Calculated properties

Formula	Symmetry	Functional	Bulk modulus B [GPa]
HfPdSi<sub>2</sub>	Pmma	SevenNet-l3i5 (machine-learned potential)	119
InBi	F-43m	LDA	40